According to PBEsol ΔSCF on r²SCAN geometries, Ti on Ga's site in InGaZnO4 in P2/m (Ga and Zn ordered in rows, charge +1, atom: Zn with 5 O at 1.95 to 2.46 Å, 3.3 Å from the defect) (remark: such values missed their lab check, which had only other elements) has a Zn 2p core-level shift relative to the perfect crystal of 0.42 eV.